First-principles data

KPF6 (R-3), (11-20) slab, film thickness 7.3 Å
functional: HSE12s
IP: 11.59 eV

ZnSrAsF, (100)-oriented film, ~8 Å thick
functional: vdW-DF2
IP: 3.91 eV

LaAlO3 (C2/c), (010) surface, 9.8 Å film
functional: PBEsol+D3
IP: 5.27 eV

CdSiP2 chalcopyrite, (110) slab, film thickness 10.0 Å
functional: DFT-HSE06
IP: 5.89 eV